Simulation summary

Compound  Case  Method  Remark  Anharmonic wavenumber (Morse estimate) [cm-1]
amorphous SiO2 surface model (OH coverage = 4.1 nm⁻²)  band of the O-H stretch of weakly hydrogen-bonded OH bonded to Si (mixed with the O-H stretch of hydrogen-bonded OH bonded to Si; one mode per cell) at the reacting site before the step O-H* + O-Si(nPr)Cl2* → (O)2Si(nPr)Cl* + HCl (earlier: Si(nPr)Cl3 binds at O-H and loses Cl as HCl), slab model with a cell area of 1.5 nm²  r2SCAN+rVV10  such values missed their lab check in r2SCAN+rVV10; one small patch, and a learned potential made the glass; rough for a hydrogen-bonded group  3517
β-Si3N4(0001) surface terminated with 6.0 NH2 and 6.0 NH per nm²  band of the free N-H stretch of hydrogen-bonded NH2 bonded to Si (one mode per cell) at the reacting site before the step N-HfCl(NH2)2* + NH3 → N-Hf(NH2)3* + HCl (earlier: HfCl4 binds at N-H and loses Cl as HCl, then NH3 replaces the grafted group's Cl with NH2, releasing HCl (twice)), slab model with a cell area of 1.5 nm²  r2SCAN+rVV10  such values missed their lab check in r2SCAN+rVV10; rough for a hydrogen-bonded group  3391